DFT results

Task: estimate the r²SCAN result for Co2Pd4As3 (space group Amm2, No. 38).
Answer: imaginary dielectric function ε2 (interband only) at 0.5 eV 35, imaginary dielectric function ε2 (interband only) at 0.75 eV 39, imaginary dielectric function ε2 (interband only) at 1 eV 37, imaginary dielectric function ε2 (interband only) at 1.25 eV 33, imaginary dielectric function ε2 (interband only) at 1.5 eV 27 and imaginary dielectric function ε2 (interband only) at 2 eV 21